Calculated properties

formula; symmetry; functional; mixing enthalpy with respect to P42/mnm MgF2 and P42/mnm CdF2 [meV atom⁻¹]
ordered Mg0.75Cd0.25F2; Immm; PET-MAD-S 1.6 (machine-learned potential); 22.38